Within HSE06 on r²SCAN geometries, a Ga atom (bonded to 4 O at 1.77 to 1.91 Å) in underdense amorphous InGaZnO4 of density 4.75 g/cm³ (quenched, defect-free, sample ID 4) (remark: such values missed their lab check; a learned potential made the glass) is found to have a ⁷¹Ga QCC (C_Q) of -26.3 MHz.